First-principles data

## orthorhombic Hf2BiKO6 (space group Pmm2, #25)
PBE results
remark: doubtful
CBM effective mass: 1.30 mₑ

## ZrHfSe4, 2D sheet, +2.4% in-plane uniaxial strain perpendicular to the shortest lattice vector, other dimensions fixed
GLLB-SC results
remark: doubtful
CBM effective mass: 0.37 mₑ